Formula & Space group & System & Theory & Remark & Result \\
\hline
rhombohedral Al4As2InN3 & R3m, no. 160 & in the InGa4N3As2 lattice & DFT-HSE06 & - & density of states within about 0.2 eV of the Fermi energy 0.075 states/eV per atom \\
cubic Fe4RuV & F-43m, no. 216 & in the TaRuFe4 lattice & WC & doubtful & density of states within about 0.2 eV of the Fermi energy 1.446 states/eV per atom; degree of spin polarisation around EF -25.01 %; highest spin magnetic moment among all atomic sites 2.190 μ_B \\
rhombohedral Te2Zr & R-3m, no. 166 & [11-20] axis strained uniaxially by -2.4% & HSE06+D3(BJ) & - & density of states within about 0.2 eV of the Fermi energy 0.223 states/eV per atom; average Fermi velocity 6.259 10⁵ m/s; strain energy per atom 3.626 meV per atom; tension-positive uniaxial stress -1.592 GPa \\
tetragonal Ga2RhV5 & P-4m2, no. 115 & - & r2SCAN+SOC & - & density of states within about 0.2 eV of the Fermi energy 0.535 states/eV per atom \\
orthorhombic IrNbTi2 & Ama2, no. 40 & - & GAM & - & density of states within about 0.2 eV of the Fermi energy 1.041 states/eV per atom \\
trigonal C3Nb3TaTi2 & P3m1, no. 156 & - & DFT-r2SCAN & - & density of states within about 0.2 eV of the Fermi energy 0.741 states/eV per atom \\
D022 MoNi3 & I4/mmm, no. 139 & - & rSCAN & - & density of states within about 0.2 eV of the Fermi energy 0.721 states/eV per atom; average Fermi velocity 3.234 10⁵ m/s \\
orthorhombic Hf2NZr & Immm, no. 71 & - & r2SCAN+SOC & - & density of states within about 0.2 eV of the Fermi energy 0.539 states/eV per atom; average Fermi velocity 3.386 10⁵ m/s \\